First-principles data

Ga₃InS₄ (space group P3m1) by PET-OMAD-S+D3(BJ) (machine-learned potential) (remark: without LO-TO splitting) => highest-frequency Γ mode without LO–TO splitting 351 cm-1